formula & system & functional & remark & result \\
\hline
β-Si3N4(0001) terminated with 6.0 NH2 and 6.0 NH groups per nm² & reaction N-H* + Sn(iPr)(NMe2)3 → N-Sn(iPr)(NMe2)2* + HNMe2 (first ligand exchange), 1.50 nm² supercell & r²SCAN+rVV10 & this method missed its lab check on barriers & reaction barrier with respect to the adsorbed initial state 1.07 eV; saddle-point energy relative to the reactant asymptote 0.13 eV; Ea,rev (from adsorbed products) 0.33 eV \\
α-cristobalite SiO2(101) with 4.9 single silanols per nm² & etch step (*O)TiF3 + H2O(g) → *OH + TiF3(OH)(g) (H2O breaking the last Ti-O back bond; once the site has reacted with 2 HF; Ti in place of the reacting Si atom; the site also has a dative bond to *OH), 1.63 nm² cell & HSE06-D3(BJ)//r²SCAN+rVV10 with a ωB97M-V cluster correction & r2SCAN+rVV10 missed its lab check on barriers; a higher saddle may lie on the way; the saddle covers only a later part of the step & activation energy Ea with respect to the adsorbed reactant state 1.04 eV; saddle-point energy relative to the separated-reactant asymptote 0.47 eV; overall energy barrier (largest increase from any state to a subsequent one, including desorption) 1.43 eV \\
InGaZnO4 in non-crystalline form & reaction Zn-O + NH3 → Zn-NH2 + H-O of one molecule with one Zn-O bond, at one 1.97 Å bond picked for a low transition state, with the attacked Zn bonded to 5 O, and the leaving O to 2 Zn, 1 Ga and 1 In at angles of 91°, 104° and 148° to the bond & PBE0-D3(BJ) on r²SCAN+rVV10 geometries & barely checked against measurements; a learned potential made the glass; other bonds change too; probably about 0.2 eV too low, to judge by coupled cluster on molecules; the search is unsure in glasses with a metal; includes the molecule's move from another atom, where it may react more easily; the attacked bond doesn't fully break; a higher saddle may lie on the way & ΔE‡ relative to the molecule's lowest minimum beside the bond 0.62 eV \\
GaP(110) at zero adsorbate coverage & etch step (*F)(*PF)GaF2 → the surface without it + GaF3(g) (GaF3 leaving; once the site has reacted with 3 F2), 1.25 nm² surface cell & ωB97M-V//r²SCAN+rVV10 & not checked against measurements; it's only for a move to another site; the saddle may be that of another motion & reaction barrier 0.68 eV; Ea,rev (from the adsorbed products) 0.72 eV; overall barrier including desorption (largest rise from any state to a later one) 1.86 eV \\
Si(100)-(2×1), with one OH and one H on each dimer, and every OH on the same side of the row & reaction O-H* + Si2Cl6 → O-Si(SiCl3)Cl2* + HCl (first ligand exchange; SiCl3 = trichlorosilyl), 1.18 nm² cell & RPBE//r²SCAN+rVV10 & r2SCAN+rVV10 missed its lab check on barriers; a higher saddle may lie on the way; a lower path may exist & reaction barrier with respect to the adsorbed initial state 0.61 eV; saddle-point energy relative to the reactant asymptote 1.25 eV; Ea,rev (from adsorbed products) 0.61 eV; overall energy barrier including desorption (largest rise from any state to a subsequent one) 1.25 eV \\
α-Al2O3(0001) bearing 15.3 bridging OH per nm² (hydroxylated) & reaction O-H* + TiI4 → O-TiI3* + HI (first ligand exchange), 1.37 nm² supercell & rev-vdW-DF2//r²SCAN+rVV10 & r2SCAN+rVV10 missed its lab check on barriers; a higher saddle may lie on the way & reaction barrier with respect to the adsorbed initial state 1.41 eV; saddle-point energy relative to the reactant asymptote -0.14 eV; backward barrier from an intermediate 1.33 eV; overall energy barrier including desorption (largest rise from any state to a subsequent one) 1.41 eV \\
clean GaAs(001)-c(4×4)α surface & reaction Sb(CH3)3(g) → Sb(CH3)2* + CH3* (dissociative adsorption; Sb(CH3)2 goes to the Ga atom and CH3 to the As atom) at the two atoms of one dimer (bare Ga and bare As), central dimer of the block, 1.28 nm² surface cell & rev-vdW-DF2//r²SCAN+rVV10 & r2SCAN+rVV10 missed its lab check on barriers; a lower path may exist & energy barrier measured from the adsorbed state 2.15 eV; ΔETS with reactants at infinite separation as reference 1.19 eV; ΔE‡_rev 2.14 eV \\
TiN(111) where the next N layer is entirely NH & reaction N-H* + SiH3(NiPr2) → N-SiH3* + HNiPr2 (first ligand exchange), 0.93 nm² surface cell & rev-vdW-DF2//r²SCAN+rVV10 & r2SCAN+rVV10 missed its lab check on barriers & energy barrier measured from the adsorbed state 1.46 eV; ΔETS with reactants at infinite separation as reference 1.00 eV; activation energy of the reverse reaction starting from the adsorbed products 2.15 eV; overall energy barrier including desorption (largest rise from any state to a later one) 1.46 eV \\
hydroxylated bixbyite In2O3(111), with 3.4 bridging OH per nm² & reaction O-InMe2* + OH → O-InMe(OH)* + Me (ligand's substitution by a radical; following O-H* + InMe3 → O-InMe2* + CH4; the grafted In is bonded to one O and one OH of the surface), 1.78 nm² cell & rev-vdW-DF2//r²SCAN+rVV10 & not checked against measurements; a barrierless path may exist; a lower path may exist; the surface has already gained unpaired spins & energy barrier measured from the adsorbed state 0.06 eV \\
Ge(111):H with one H per top Ge & etch step (*Ge)GeH3 + H(g) → *Ge• + GeH4(g) (H• breaking the last Ge-Ge back bond), 1.25 nm² surface cell & r²SCAN+rVV10 & this method missed its lab check on barriers; no saddle was found; semilocal DFT tends to lower or remove radicals' barriers & Ea from the initial state of the path 0.00 eV; overall barrier including desorption (largest rise from any state to a later one) 0.17 eV \\
fluorinated monoclinic HfO2(-111), with 18.3 F per nm² & ligand transfer F* + PCl3 → Cl* + PFCl2, which hands Cl to a top Hf atom (originally bonded to 5 F and 3 O), 1.31 nm² cell & r²SCAN+rVV10 & this method missed its lab check on barriers; a lower path may exist; the starting site has a lower form; the surface is metastable, as it has a lower form & energy barrier from the adsorbed state 1.51 eV; saddle-point energy relative to the separated reactants 0.96 eV; Ea,rev (from the adsorbed products) 0.82 eV \\
fluorine-terminated m-ZrO2(-111) with a F surface density of 18.0 nm⁻² & ligand transfer F* + SiCl4 → Cl* + SiFCl3, which hands Cl to a top Zr atom (originally bonded to 5 F and 3 O; already with 2 Cl in place of as many F), 1.33 nm² surface cell & ωB97M-V//r²SCAN+rVV10 & r2SCAN+rVV10 missed its lab check on barriers; a higher saddle may lie on the way; a lower path may exist; the saddle may be that of another motion; the starting surface has a lower form; the surface is metastable, as it has a lower form & energy barrier from the adsorbed state 1.62 eV; saddle-point energy relative to the separated reactants 1.09 eV; Ea,rev (from the adsorbed products) 1.24 eV; overall barrier including desorption (largest rise from any state to a later one) 1.62 eV \\
hydroxyl-terminated β-Ga2O3(010), 5.8 terminal OH and 5.8 bridging OH per nm² & reaction O-H* + Ga(NEt2)3 → O-Ga(NEt2)2* + HNEt2 (first ligand exchange), 1.37 nm² surface cell & RPBE//r²SCAN+rVV10 & r2SCAN+rVV10 missed its lab check on barriers & energy barrier measured from the adsorbed state 0.24 eV; ΔETS with reactants at infinite separation as reference 0.84 eV; activation energy of the reverse reaction starting from the adsorbed products 0.04 eV \\
(100) surface of HfF4 & ligand transfer F* + AlCl2(CH3) → Cl* + AlFCl(CH3), which hands Cl to a top Hf atom (originally bonded to 6 F), 1.52 nm² surface cell & r²SCAN+rVV10 & this method missed its lab check on barriers & Ea from the initial state of the path 0.09 eV; saddle-point energy relative to the separated reactants -1.48 eV; Ea,rev (from the adsorbed products) 0.57 eV; overall barrier including desorption (largest rise from any state to a later one) 2.05 eV \\
ZnF2(110) with an extra ZnF2 formula unit & ligand transfer F* + SiCl2(CH3)2 → Cl* + SiFCl(CH3)2, which hands Cl to the added Zn atom (originally bonded to 5 F), 1.65 nm² surface cell & RPBE//r²SCAN+rVV10 & r2SCAN+rVV10 missed its lab check on barriers & energy barrier from the adsorbed state 0.75 eV; saddle-point energy relative to the separated reactants 0.33 eV; Ea,rev (from the adsorbed products) 1.22 eV \\
hydroxylated rutile SnO2(110), with 4.7 terminal OH and 4.7 bridging OH per nm² & reaction O-H* + O-SnCl3* → (O)2SnCl2* + HCl (later ligand exchange; following O-H* + SnCl4 → O-SnCl3* + HCl; the grafted Sn is bonded to one O and one OH of the surface), 1.29 nm² cell & HSE06-D3(BJ)//r²SCAN+rVV10 & r2SCAN+rVV10 missed its lab check on barriers; sensitive to the slab's thickness & energy barrier 1.06 eV; activation energy of the reverse reaction starting from the adsorbed products 0.25 eV; overall energy barrier including desorption (largest rise from any state to a later one) 1.32 eV \\